First-principles data

Task: estimate the r2SCAN+rVV10 result for (0001) cleavage of boron nitride (BN) (P6₃/mmc) (layered hexagonal structure) (remark: this method missed its lab check; leaves out plastic flow and lattice trapping).
Answer: Griffith fracture toughness K_Ic 0.11 MPa m^0.5

Q: What does r2SCAN + defect scattering theory give for Br on a lattice site in iridium (Ir) (Fm-3m)?
A: The residual resistivity per atomic percent in the dilute limit is 5.31 μΩ cm per at.%.

Task: estimate the rev-vdW-DF2 result for Cu_Se in free-standing monolayer 2H-WSe₂ (remark: such values missed their lab check).
Answer: E(0/+1) - E_VBM 0.39 eV, E_CBM - E(0/+1) 1.21 eV, ε(+1/0) vs. vacuum -4.92 eV, E(-1/0) - E_VBM 1.38 eV, E_CBM - E(-1/0) 0.22 eV and ε(0/-1) vs. vacuum -3.93 eV

Q: What does non-spin-polarized r2SCAN+rVV10//rev-vdW-DF2 in VASP give for the reaction Ni(tmeda)* → Ni(CH3N(CH2)CH2CH2N(CH3)CH3)* + H* on NiAl(110) (tmeda: tetramethylethylenediamine) (remark: the same calculation in rev-vdW-DF2 missed its lab check; these minima needn't be the lowest)?
A: The forward activation energy from the local minimum immediately preceding the transition state is 0.896 eV and the ETS − E(local minimum just after the TS) is 0.178 eV.

Task: estimate the hybrid DFT (HSE06) result for theta-copper dialuminide (remark: not checked against measurements).
Answer: Sharvin conductance per unit area through the (001) plane 1.12 ×10¹⁵ S/m², Sharvin conductance per unit area through the (100) plane 0.948 ×10¹⁵ S/m², Sharvin conductance per unit area through the (110) plane 0.903 ×10¹⁵ S/m², Sharvin conductance per unit area through the (101) plane 0.992 ×10¹⁵ S/m², Sharvin conductance per unit area through the (111) plane 0.985 ×10¹⁵ S/m² and average Sharvin conductance per unit area over all plane orientations 0.974 ×10¹⁵ S/m²

Task: estimate the PBEsol on rescaled r2SCAN geometries result for B bound to the Ti vacancy in titanium disilicide (TiSi₂) (Fddd) (B coordinated by 4 Si and 2 Ti, vacancy formation energy included, B from B₂H₆ releasing H₂, removed Ti referenced to elemental Ti) (remark: not checked against measurements).
Answer: heat of solution without zero-point correction 4.61 eV and ZPE-corrected solution energy (ZPE from r2SCAN) 4.28 eV

Task: estimate the RPBE//r2SCAN+rVV10 result for the ligand transfer F* + In(CH3)3 → CH3* + InF(CH3)2, which hands CH3 to a top La atom (originally bonded to 9 F) on (0001) surface of LaF₃ (cell area 1.33 nm²) (remark: not checked against measurements).
Answer: energy of adsorption before the reaction step (negative if bound) 0.19 eV and E_rxn, isolated reactants to isolated products 1.74 eV

Q: What does r2SCAN on r2SCAN+rVV10 geometries give for a surface Ti atom (bonded to 5 N, and to As of the adsorbate; 0.1 Å below the adsorbate-free surface's top heavy atom) beside intact adsorbed AsH3 on pristine TiN(100) (θ = 0.86 nm⁻²)?
A: The Bader charge on Ti in the ground state is 1.79 e and the final-state partial charge on Ti from Bader analysis, including the charge of the core hole is 1.41 e.

Task: estimate the optB88-vdW//rev-vdW-DF2 result for SiI₃CH₃ adsorbed on the Si-terminated (10-11) surface of hexagonal MoSi₂ (remark: the same calculation in rev-vdW-DF2 missed its lab check on binding energies).
Answer: adsorption Gibbs free energy ΔG_ads(T, p) at T = 200 °C and p = 10 Pa, harmonic approximation 0.53 eV, adsorption Gibbs free energy ΔG_ads(T, p) at T = 300 °C and p = 10 Pa, harmonic approximation 0.80 eV and adsorption Gibbs free energy ΔG_ads(T, p) at T = 400 °C and p = 10 Pa, harmonic approximation 1.07 eV

Q: What does hybrid DFT (HSE06) give for Ni on Ga's site in beta-Ga2O3 (C2/m) (in its lowest form at each charge) (remark: the supercell may bias an open shell's anisotropy; not checked against measurements)?
A: The lowest principal elastic dipole moment at charge -1 and EF = Ev (positive sign: defect expands the lattice) is 2.6 eV, the intermediate principal double-force moment of the defect (elastic dipole, positive = expansive), charge -1, Fermi level at the top of the valence band is 3.1 eV and the maximum principal elastic dipole, charge -1, EF − E_VBM = 0 (positive for expansion) is 3.2 eV.

Q: What does r2SCAN+rVV10 give for initially bare Ge(100), with buckled dimers (p(2×2)), after adsorbing 6.3 O per nm² (1.28 nm² cell) (remark: a rebuilt layer, which a real surface needn't reach)?
A: The back-bond scission count per cell is 8.

Task: estimate the ωB97M-V//ωB97X-D3(BJ) result for the gas-phase dissociation SnCl3(SMe)⁺ → SnCl3⁺ + SMe (remark: not checked against measurements).
Answer: D(0 K) 2.05 eV

Q: What does PBEsol ΔSCF on r2SCAN geometries give for the complex formed by Sn incorporated on the In sublattice and a missing Ga atom in IGZO (InGaZnO₄) (P2/m) (Ga and Zn ordered in rows, charge -2, on the In site with 6 O at 2.17 to 2.23 Å, atom: O with 1 Ga at 1.81 Å and 2 Zn at 1.89 to 2.00 Å, 2.2 Å from the defect) (remark: such values missed their lab check)?
A: The ΔEB(O 1s) relative to the same site in the perfect lattice is -1.72 eV and the O 1s core-level binding energy shift relative to the average over O sites in the perfect crystal is -1.46 eV.

Task: estimate the LAK on r2SCAN geometries result for a Ga atom (bonded to 4 O; 3.71 Å from the defect) at an O vacancy holding two H (charge 0; as two H on metals; the missing O was bonded to 1 Ga and 3 Zn; nearest metals Ga at 1.9 Å, Zn at 2.0 Å, Zn at 2.0 Å, Zn at 2.3 Å and Ga at 3.4 Å) in amorphous In-Ga-Zn oxide (In:Ga:Zn = 1:3:6) (remark: such values missed their lab check; a learned potential made the glass).
Answer: gallium-71 quadrupolar coupling C_Q 24.2 MHz

Q: What does DFT (r2SCAN) give for H_i in a-In-Ga-Zn-O (In:Ga:Zn = 3:1:2) (+1 charge state, OH with O bonded to Zn (1.97 Å) and In×2 (2.31/2.34 Å), d(H···O) = 1.67 Å to the next O) (remark: a learned potential made the glass; this method's wavenumbers just missed their lab check)?
A: The harmonic vibrational frequency of the O-H stretch is 3055 cm^-1, the d(O–H) is 0.998 Å and the Bader net charge on hydrogen is 0.60 e.

Task: estimate the a collision-limit estimate on r2SCAN-D4//PBE0-D3(BJ) result for the gas-phase reaction Ga(NHMe)3 → Ga(NHMe)2 + NHMe (remark: not checked against measurements).
Answer: upper-limit estimate of log10(k∞ / s⁻¹) at T = 200 °C -14.9, upper-limit estimate of log10(k∞ / s⁻¹) at T = 300 °C -8.9 and upper-limit estimate of log10(k∞ / s⁻¹) at T = 400 °C -4.7

Task: estimate the hybrid DFT (HSE06) result for N-doped amorphous In-Ga-O (one N_O, In:Ga = 2:1) (at the oxygen site bound to gallium at 1.92 and 1.93 Å and to indium at 2.12 and 2.17 Å prior to defect formation) (remark: a learned potential made the glass; not checked against measurements, and a related check on crystals missed; a single hole may be bound too weakly; one site in one model).
Answer: defect correlation energy U_eff -0.55 eV

Task: estimate the DFT (r2SCAN) result for an In atom (bonded to 5 O; 3.78 Å from the defect) at an O vacancy (charge +2; the missing O was bonded to 1 Ga and 2 Zn; nearest metals Zn at 2.0 Å, Ga at 2.1 Å, Zn at 2.3 Å, In at 3.5 Å and Ga at 3.6 Å) in a-InGaZnO (In:Ga:Zn = 4:2:3) (remark: not checked against measurements; a learned potential made the glass; without the cell's charged background, about 0.2 eV higher per unit of positive charge; with the core hole its sign may differ).
Answer: initial-state In 1s core-level binding energy shift relative to the In average in the defect-free film 0.31 eV and defect-induced initial-state shift in the In 1s binding energy of the same atom 0.03 eV

Q: What does HSE06 on r2SCAN geometries give for 3C-SiC:Sb (F-43m, [Sb] = 1.8×10²¹ cm⁻³, 3.7% of Si sites) (periodic dopants in the neutral charge state, lattice vectors of the r2SCAN-relaxed undoped host, spin-orbit effects omitted) (remark: not checked against measurements)?
A: The electron Fermi energy (EF − Ec) with the donors replaced by host atoms and their electrons compensated by jellium is 0.745 eV.

Q: What does harmonic transition-state theory on rev-vdW-DF2 give for the decomposition of adsorbed Ru(cyclo[C(CH₂CH₂)CHCHCHCHCH])(1,3-cyclohexadiene) to adsorbed Ru(1,3-cyclohexadiene) and adsorbed cyclo[C(CH₂CH₂)CHCHCHCHCH] on the (10-15) surface of ruthenium (chd: 1,3-cyclohexadiene) (remark: this method missed its lab check on barriers; no saddle, and the path may rise further)?
A: The lg(k_rev/s⁻¹) at 300 °C, site-normalised, unit coverages is 3.5.

Q: What does LAK give for In₆Au₄K (P-6m2) (relaxed using the r2SCAN functional)?
A: The Sharvin conductance per unit area through the (0001) plane is 0.481 ×10¹⁵ S/m², the Sharvin conductance per unit area through the (10-10) plane is 0.359 ×10¹⁵ S/m², the Sharvin conductance per unit area through the (11-20) plane is 0.365 ×10¹⁵ S/m² and the Sharvin conductance per unit area through the (10-11) plane is 0.462 ×10¹⁵ S/m².

Q: What does DFT (r2SCAN) give for layered hexagonal (held flat) AlN with In on 16.7% of the cation sites (clamped to the wurtzite phase's (0001) plane at -1% biaxial strain, one quasi-random Al40In8N48 cell) (remark: not checked against measurements)?
A: The lattice constant a is 3.145 Å and the c is 4.816 Å.

Q: What does DFT-LDA give for wurtzite GaN containing 41.7 at.% scandium relative to total cations ((0001) thin film under -2% biaxial strain, one quasirandom Ga₂₈Sc₂₀N₄₈ supercell, monodomain state) (remark: not checked against measurements)?
A: The e33 is 1.30 C/m², the e31 is -0.64 C/m², the e15 is -0.38 C/m² and the e31,f piezoelectric coefficient of a substrate-clamped film is -1.36 C/m².

Task: estimate the ωB97M-V//ωB97X-D3(BJ) result for gaseous Cu(OH)2 (name: dihydroxocopper) (remark: spin-contaminated).
Answer: change in cation energy upon geometry optimization from the neutral structure -0.19 eV